r2SCAN+rVV10 predicts that fcc Co (110) grown on orthorhombic LaYO3 (001) has a shortest interatomic distance across the interface of 1.99 Å. r2SCAN+rVV10 predicts that tetragonal Ti5Te4 (100) grown on tetragonal BaCu2O2 (100) has a shortest interatomic distance across the interface of 1.92 Å and an interface dipole potential step ΔV of 1.14 eV. r2SCAN+rVV10 predicts that F-43m BeTe(110) on P41212 SiO2(100) has a shortest interatomic distance across the interface of 1.44 Å. r2SCAN+rVV10 predicts that Fm-3m NiSi2(111) on P41212 TeO2(110) has a shortest interatomic distance across the interface of 1.65 Å and an interface dipole potential step ΔV of 0.98 eV. r2SCAN+rVV10 predicts that Fm-3m Co2MnSn(110) on Fd-3m ZnAl2O4(110) has a shortest interatomic distance across the interface of 1.84 Å and an interface dipole potential step ΔV of -0.52 eV. r2SCAN+rVV10 predicts that tetragonal AlInP2 (100) [zincblende (110)] grown on cubic Si (100) has a shortest interatomic distance across the interface of 2.20 Å. r2SCAN+rVV10 gives Fm-3m TbTe(100) on I4/mmm Ba2ZrS4(001) a shortest interatomic distance across the interface of 2.63 Å and an interface dipole potential step ΔV of 0.45 eV. r2SCAN+rVV10 gives bcc Ta (110) grown on monoclinic MgWO4 (010) a shortest interatomic distance across the interface of 2.15 Å and an interface dipole potential step ΔV of 1.35 eV. r2SCAN+rVV10 gives hexagonal ZrB2 (11-20) grown on tetragonal Ag2BaGeS4 (100) a shortest interatomic distance across the interface of 1.87 Å and an interface dipole potential step ΔV of -0.89 eV. r2SCAN+rVV10 predicts that P-4m2 Si3Ge(112) [diamond structure (110)] on P3121 GeO2(10-10) has a shortest interatomic distance across the interface of 1.62 Å. r2SCAN+rVV10 gives Pbcn V2C(110) on P-4m2 InGaP2(100) [zincblende (110)] a shortest interatomic distance across the interface of 2.36 Å and an interface dipole potential step ΔV of -1.24 eV. r2SCAN+rVV10 gives P63/mmc VP(10-10) on P-3m1 Hf2N2S(0001) a shortest interatomic distance across the interface of 1.71 Å and an interface dipole potential step ΔV of 0.26 eV. r2SCAN+rVV10 predicts that tetragonal ZrSiSe (001) grown on perovskite KMgH3 (100) has a shortest interatomic distance across the interface of 3.28 Å and an interface dipole potential step ΔV of 1.20 eV. r2SCAN+rVV10 gives cubic FeNi3 (110) grown on rock-salt MgO (100) a shortest interatomic distance across the interface of 2.15 Å and an interface dipole potential step ΔV of 1.54 eV. r2SCAN+rVV10 gives orthorhombic HfSi (001) grown on hexagonal CdSe (11-20) a shortest interatomic distance across the interface of 2.62 Å and an interface dipole potential step ΔV of -0.60 eV. r2SCAN+rVV10 gives tetragonal Ti3Ge (110) grown on cubic CdTe (110) a shortest interatomic distance across the interface of 2.74 Å and an interface dipole potential step ΔV of -0.52 eV.